Computed values

Task: estimate the r²SCAN + SOC result for As1 Ba1 Ni1 (space group P6_3/mmc).
Answer: orbital moment per Ni atom (M ∥ c) 0.035 μB and m_L(Ni) with spins along the a direction 0.027 μB

Q: What does r²SCAN + SOC give for Ba1 Cl6 Li1 V1 (space group P312)?
A: The orbital moment per V atom (M ∥ c) is -0.021 μB and the V orbital magnetic moment (spin quantization axis along [1 −1 0]) is -0.037 μB.